Calculated properties

NdYN₂ in Pna2₁, no. 33, neutral N monovacancy (V(N)), N-rich limit by DFT-r2SCAN => defect formation energy 3.64 eV
Rb₂Ir₃O₈ in C2/m, no. 12, neutral O monovacancy (V(O)), O-rich limit by DFT-r2SCAN => defect formation energy 2.68 eV
Nd₂Ge₂O₇ (neodymium digermanate) in Fd-3m, no. 227, neutral O monovacancy (V(O)), O-rich limit by DFT-r2SCAN => defect formation energy 5.36 eV
RhAsSe in Pna2₁, no. 33, neutral As monovacancy (V(As)), As-rich limit by r2SCAN+rVV10 => defect formation energy 3.39 eV
Gd₄Au₂O₉ in Pbcn, no. 60, neutral O monovacancy (V(O)), O-rich limit by DFT-r2SCAN => defect formation energy 1.92 eV
alpha-europium(II) metaborate, neutral B monovacancy (V(B)), B-rich limit by DFT-r2SCAN => defect formation energy -0.03 eV
ScTiN in R-3m, neutral N vacancy, N-rich by DFT-r2SCAN => defect formation energy 4.76 eV
NaScSe2 in R-3m, neutral Sc vacancy, Sc-rich by DFT-r2SCAN => defect formation energy 8.19 eV
LiSi₆N₄ in Cc, no. 9, neutral N monovacancy (V(N)), N-rich limit by DFT-r2SCAN => defect formation energy 4.34 eV
KSr₃Ir₂Ta₂O₁₂ in P4₂/n, no. 86, neutral O monovacancy (V(O)), O-rich limit by DFT-PBEsol => defect formation energy 4.35 eV
Ca4Ga2PaTaO12 in P-1, neutral O vacancy, O-rich by DFT-r2SCAN => defect formation energy 5.84 eV
double perovskite Ca₂LuSbO₆, neutral O monovacancy (V(O)), O-rich limit by DFT-r2SCAN => defect formation energy 4.78 eV
Mg₂PdTe₂ in I-42d, no. 122, neutral Mg monovacancy (V(Mg)), Mg-rich limit by DFT-r2SCAN => defect formation energy 1.51 eV
Ca₁₅MgBi₈I₈ in Pc, no. 7, neutral I monovacancy (V(I)), I-rich limit by r2SCAN+rVV10 => defect formation energy 3.72 eV
Ni3Ti-type HfPd₃, neutral Pd monovacancy (V(Pd)), Pd-rich limit by DFT-r2SCAN => defect formation energy 2.26 eV
PbSm2ZrO7 in Ama2, neutral O vacancy, O-rich by DFT-r2SCAN => defect formation energy 2.32 eV
Sr₃Si₄Se in Pnma, no. 62, neutral Se monovacancy (V(Se)), Se-rich limit by DFT-r2SCAN => defect formation energy 4.55 eV
LaHf₆N₉ in P-31m, no. 162, neutral N monovacancy (V(N)), N-rich limit by DFT-PBEsol => defect formation energy 3.27 eV
CaMgMo₆S₈ in P1, no. 1, neutral S monovacancy (V(S)), S-rich limit by DFT-r2SCAN => defect formation energy 3.59 eV
TiAs₂O₅ in P2₁, no. 4, neutral O monovacancy (V(O)), O-rich limit by DFT-HSE06 => defect formation energy 2.93 eV
Ba₂Cu₂HfTe₅ in C2/m, no. 12, neutral Cu monovacancy (V(Cu)), Cu-rich limit by DFT-r2SCAN => defect formation energy 0.21 eV
CuGaSi₂P₄ in I-42m, no. 121, neutral Cu monovacancy (V(Cu)), Cu-rich limit by DFT-r2SCAN => defect formation energy 1.49 eV
MnNi8Zn3N3 in Pmmm, neutral N vacancy, N-rich by DFT-r2SCAN => defect formation energy 0.55 eV
Hf₁₁Nb₅N₁₆ in I4mm, no. 107, neutral N monovacancy (V(N)), N-rich limit by DFT-r2SCAN => defect formation energy 1.07 eV
Ag₄PbMg₁₃In₂Te₂₀ in I-4, no. 82, neutral Ag monovacancy (V(Ag)), Ag-rich limit by r2SCAN+rVV10 => defect formation energy 1.14 eV
Rb₃TlBi₄Se₈ in R-3m, no. 166, neutral Bi monovacancy (V(Bi)), Bi-rich limit by r2SCAN+rVV10 => defect formation energy 3.24 eV
Bi3PtGe2O11 in Pc, neutral O vacancy, O-rich by DFT-r2SCAN => defect formation energy 0.56 eV
SrO₃ in Aea2, no. 41, neutral Sr monovacancy (V(Sr)), Sr-rich limit by DFT-r2SCAN => defect formation energy 7.88 eV
MnSb₂O₄ in P4₂/mbc, no. 135, neutral O monovacancy (V(O)), O-rich limit by r2SCAN+U => defect formation energy 3.95 eV
PdPt₃Sc₄O₁₄ in R-3m, no. 166, neutral O monovacancy (V(O)), O-rich limit by DFT-PBEsol => defect formation energy 2.29 eV
V₂W₁₀N₁₃ in P4/mbm, no. 127, neutral N monovacancy (v(N)), N-rich limit by DFT-r2SCAN => defect formation energy 0.82 eV
NbRuB₂ in Pnma, no. 62, neutral Nb monovacancy (V(Nb)), Nb-rich limit by DFT-r2SCAN => defect formation energy 2.95 eV